Simulation summary

- Mo(110)/double-layer graphene coincidence interface containing S, solute at the most open Mo position (substitutional), 1.12 nm² per solute, 16:22 matched surface cells, 6.2° in-plane twist, -0.1% and -2.6% strain on graphene: r2SCAN+rVV10 (remark: not checked against measurements; an idealized interface, with no sites tried inside the graphene) solute segregation energy, referenced to a substitutional site in bulk Mo (negative values favour segregation) -2.74 eV
- Mn at the Σ13 (510)[001] symmetric tilt grain boundary in bcc Mo, one solute atom per 0.76 nm²: GGA-PBEsol (remark: the same calculation in r2SCAN missed its lab check) ΔE_seg for the most stable segregation site, bulk Mo substitutional reference (negative = attractive) -0.71 eV